Calculated properties

## ordered Sr0.5Ca0.5Ga2O4 (Imm2), neutral strontium antisite on the gallium site, 28-atom cell, from the pure elements
GGA-PBEsol results
formation enthalpy: 1.52 eV

## Pd2F5 (P-1), neutral fluorine-site vacancy (site 5 of 5), 28-atom cell, F-rich
HSE06 hybrid DFT results
remark: doubtful: it includes the strain energy of another functional's geometry
formation enthalpy: 1.67 eV

## ordered Rb0.5K1.5AuP (Pm), neutral gold antisite on the potassium site (site 3 of 3), 32-atom cell, from the pure elements
GGA-PBEsol results
formation enthalpy: 1.16 eV

## YGaAl6N8 (P-42m), neutral Al vacancy (site 2 of 3), 32-atom cell, from the pure elements
r2SCAN+D3(BJ) results
formation enthalpy: 8.62 eV

## Ta3TiC2Sn2 (P3m1), neutral carbon-site vacancy (next to 6 Ta), 32-atom cell, from the pure elements
r2SCAN meta-GGA results
formation enthalpy: 2.05 eV

## CsRb2Ag3Bi2 (R-3m), neutral rubidium-site vacancy, 32-atom cell, from the pure elements
HSE06 hybrid DFT results
remark: doubtful: it includes the strain energy of another functional's geometry
formation enthalpy: 2.08 eV

## ordered BiSbSe1.5Te1.5 (C2/m), neutral antimony-site vacancy, 30-atom cell, from the pure elements
SevenNet-l3i5 (machine-learned potential) results
remark: doubtful: it includes the strain energy of another functional's geometry
formation enthalpy: 1.28 eV

## ordered PtS0.5Se1.5, neutral selenium-site vacancy (site 2 of 6) in a sheet, 36-atom cell, from the pure elements
WC results
remark: doubtful: it includes the strain energy of another functional's geometry
formation enthalpy: 1.84 eV

## Pt2CuGa3 (R-3c), neutral copper antisite on the gallium site, 24-atom cell, from the pure elements
GGA-PBEsol results
formation enthalpy: 1.37 eV

## MnTiF6 (R-3), neutral F vacancy, 32-atom cell, from the pure elements
GAM results
remark: doubtful: it includes the strain energy of another functional's geometry
formation enthalpy: 4.89 eV

## PbCd2STe2 (P3m1), neutral sulfur-site vacancy, 24-atom cell, from the pure elements
PET-OMat-S (machine-learned potential) results
formation enthalpy: 1.91 eV

## Sb2Te5, neutral Sb-on-Te antisite (4-fold site) in a sheet, 35-atom cell, Sb-rich
GGA-PBEsol results
formation enthalpy: 0.60 eV